{"formula": "bismuth magnesium zinc oxide (Bi3MgZn2O8)", "sg": "P-1, No. 2", "xc": "r2SCAN, for the best-conducting or the mean polarisation", "photon energy at which the interband ε2 reaches 1 for the best-conducting or the mean polarization [eV]": 1.38, "lowest plasmon energy for the most conductive or the average polarisation [eV]": 0.64}